ordered Si1.5Ge0.5C (Pm) was studied in PW91 (remark: doubtful: it includes the strain energy of another functional's geometry), where its ΔE_mix vs. Pm SiGe and Pm SiC equals 33.06 meV atom⁻¹.
Within r²SCAN, Si3Ge2C (Pm) (remark: doubtful: it includes the strain energy of another functional's geometry) is found to have a ΔE_mix vs. Pm SiGe and Pm SiC of 145.8 meV atom⁻¹.